Within DFT-HSE06, HgAsO₃ (P3̄1m, #162) is found to have a calculated minimum direct energy gap of 2.92 eV.